* hydroxylated wurtzite ZnO(0001), with 5.6 bridging OH per nm², Zn atom (in C2H5Zn; bonded to C, and to 2 O of the surface) of the adsorbed product of the step O-H* + ZnEt2 → O-ZnEt* + C2H6, coverage 0.92 per nm²: r2SCAN ΔSCF on r2SCAN+rVV10 geometries (remark: its lab check passed, but had no case like this; the slab has an unscreened polarization field; the product may have lower forms) final-state (screening) part of the Zn 2p3/2 shift (relative to the substrate's own line) -0.19 eV